hauerite (manganese disulfide) [#205] by DFT-r2SCAN => spin polarisation of the current along its most favourable direction 0.0 %, maximal altermagnetic spin-splitting energy 0.00 eV, average AM spin splitting 0.000 eV, stabilization energy of the best altermagnetic state over the best non-altermagnetic state -3.2 meV per magnetic atom